{"formula": "monoclinic PbAtI", "sg": "No. 8", "xc": "rVV10", "formation enthalpy [eV/atom]": -0.84}
{"formula": "trigonal CuNiRu", "sg": "No. 156", "xc": "MVS", "electronic density of states near the Fermi level (within about 0.2 eV) [states/eV per atom]": 1.107, "mean Fermi speed [10⁵ m/s]": 3.219}
{"formula": "TiAuAl2", "sg": "P4/mmm", "xc": "SevenNet-0 (machine-learned potential)", "GH [GPa]": 33.40, "E_VRH [GPa]": 92.38, "C11 [GPa]": 165.9, "C12 [GPa]": 120.6, "C13 [GPa]": 109.8, "C33 [GPa]": 171.8}
{"formula": "Fe2Co4AlGaC2", "sg": "I4/mmm", "xc": "GGA-PBEsol", "polycrystalline Poisson's ratio ν (Hill average)": 0.275, "longitudinal wave velocity of the polycrystalline aggregate [km s⁻¹]": 7.495, "transverse sound velocity vt of the polycrystalline aggregate [km s⁻¹]": 4.178, "θD^el [K]": 642.4}
{"formula": "rhombohedral PtCoH6", "sg": "No. 148", "xc": "GGA-PBEsol", "formation enthalpy [eV/atom]": 0.11}
{"formula": "tetragonal ordered Mg0.5Hg0.5GeAs2", "sg": "No. 82", "xc": "HSE", "theoretical bandgap [eV]": 0.62}
{"formula": "trigonal TlScGeBr6", "sg": "No. 149", "xc": "DFT-LDA", "remark": "doubtful", "me* [m0]": 2.23}
{"formula": "orthorhombic Pd2NiNb3Ti6", "sg": "No. 65", "xc": "HSE", "V/N [Å³ per atom]": 16.0}
{"formula": "monoclinic ordered PtS1.25Se0.75", "sg": "No. 6", "xc": "r2SCAN+D3(BJ)", "lowest optical-branch frequency at the BZ center (negative for an imaginary mode) [1/cm]": 32.16}
{"formula": "rhombohedral ScYN2", "sg": "No. 160", "xc": "HSE", "theoretical bandgap [eV]": 0.91}
{"formula": "cubic RuCo3Sr8", "sg": "No. 221", "xc": "r²SCAN", "remark": "doubtful", "magnetic moment per atom [μB/atom]": 0.44}
{"formula": "Si5C3Ge2", "sg": "I-4m2", "case": "+0.8% biaxial strain in the (001) plane", "xc": "r²SCAN", "remark": "without LO-TO splitting", "highest optical phonon frequency at Γ [1/cm]": 705}
{"formula": "rhombohedral GaAg2Sr", "sg": "No. 166", "case": "+0.8% [1-100] uniaxial strain", "xc": "r2SCAN+D3(BJ)-ATM", "electronic density of states near the Fermi level (within about 0.2 eV) [states/eV per atom]": 0.468, "mean Fermi speed [10⁵ m/s]": 7.036, "energy difference ΔE with respect to the unstrained lattice [meV per atom]": 0.330, "applied uniaxial stress (σ > 0 for tension) [GPa]": 0.622}
{"formula": "tetragonal FeNb5", "sg": "No. 123", "xc": "PBEsol+SOC", "electronic density of states near the Fermi level (within about 0.2 eV) [states/eV per atom]": 1.010, "largest local magnetic moment (spin contribution) [Bohr magnetons]": 1.186, "maximum magnitude of the site-projected orbital moment [Bohr magnetons]": 0.033}
{"formula": "orthorhombic ordered BaSe0.25Te0.75", "sg": "No. 65", "case": "biaxial ε∥ = +1.6%, (001) plane", "xc": "revM11", "theoretical Eg (direct) [eV]": 6.755}
{"formula": "tetragonal AlY2", "sg": "No. 140", "xc": "GGA-PBEsol", "electronic density of states near the Fermi level (within about 0.2 eV) [states/eV per atom]": 1.552, "isotropically averaged Drude plasma energy [eV]": 2.820, "ab-plane unscreened plasma frequency [eV]": 2.369, "Drude ħω_p (c-axis component) [eV]": 3.555, "orientation-averaged ρλ product [10⁻¹⁶ Ω m²]": 16.57, "ρλ figure of merit for basal-plane transport [10⁻¹⁶ Ω m²]": 19.65}
{"formula": "monoclinic Sc6P3TeSe2", "sg": "No. 12", "xc": "DFT-LDA", "electronic density of states near the Fermi level (within about 0.4 eV) [states/eV per atom]": 0.424}
{"formula": "AgPbSeI", "sg": "R3m", "xc": "r²SCAN", "remark": "without LO-TO splitting", "highest optical phonon frequency at Γ [1/cm]": 136}
{"formula": "monoclinic NiP2", "xc": "PBEsol+DMFT", "theoretical bandgap [eV]": 0.45, "experimental value": "optical gap = 0.73 eV (298 K)"}
{"formula": "rhombohedral VAgO3", "sg": "No. 148", "xc": "PBE0", "theoretical bandgap [eV]": 3.66}
{"formula": "trigonal Al4NP3", "sg": "No. 156", "xc": "r²SCAN", "me* [m0]": 0.23}
{"formula": "cubic Mn7Co", "sg": "No. 225", "xc": "PET-OMat-S (machine-learned potential)", "lowest optical-branch frequency at the BZ center (negative for an imaginary mode) [1/cm]": 100.2}
{"formula": "tetragonal Co3FeS4", "sg": "No. 121", "xc": "DFT-LDA", "remark": "doubtful", "V/N [Å³ per atom]": 14.6}
{"formula": "MgBiO3", "sg": "R-3", "case": "-1% biaxial strain in the (10-10) plane", "xc": "r²SCAN", "V/N [Å³ per atom]": 13.3}